Calculated properties

| Crystal | Symmetry | Case | Method | Result |
|---|---|---|---|---|
| BPSe4 | #82 | (100) facet, slab thickness = 8.4 Å | r2SCAN meta-GGA | average nearest-neighbour interatomic distance 2.063 Å; extent of the slab's atomic coordinates along the surface normal 8.624 Å; closest atom–atom distance 1.992 Å |
| Ti3V2N4 | #12 | (001) facet, slab thickness = 6.2 Å | r2SCAN meta-GGA | average nearest-neighbour interatomic distance 1.948 Å; extent of the slab's atomic coordinates along the surface normal 4.425 Å; closest atom–atom distance 1.863 Å |
| D019 Co3Pt | P63/mmc | (0001) surface, 6.1 Å film | r2SCAN meta-GGA | average nearest-neighbour interatomic distance 2.484 Å; extent of the slab's atomic coordinates along the surface normal 4.180 Å; closest atom–atom distance 2.455 Å |
| Y2Sc2AlN5 | #12 | (110) facet, slab thickness = 12.1 Å | r2SCAN meta-GGA | average nearest-neighbour interatomic distance 2.074 Å; extent of the slab's atomic coordinates along the surface normal 11.03 Å; closest atom–atom distance 1.855 Å |
| V2GaC | #194 | (10-10) facet, slab thickness = 7.5 Å | r2SCAN meta-GGA | average nearest-neighbour interatomic distance 2.143 Å; extent of the slab's atomic coordinates along the surface normal 6.764 Å; closest atom–atom distance 1.956 Å |
| Rh4CoNi5 | #12 | (100) facet, slab thickness = 6.4 Å | r2SCAN meta-GGA | average nearest-neighbour interatomic distance 2.450 Å; extent of the slab's atomic coordinates along the surface normal 4.966 Å; closest atom–atom distance 2.380 Å |
| ordered GaTe0.5Se0.5 | #186 | free-standing 2D crystal, layer number N = 1 | HSE06+D3 | average nearest-neighbour interatomic distance 2.509 Å; vertical height h between the lowest and highest atoms 4.859 Å; unit-cell parameter a 3.923 Å |
| TaAlSi | - | (0001) film, about 11 Å thick, with In for the outermost Al | DFT (PBEsol) | average nearest-neighbour interatomic distance 2.616 Å; vertical height h between the lowest and highest atoms 10.03 Å; nearest-neighbour separation between a substitutional atom and the host film 2.831 Å |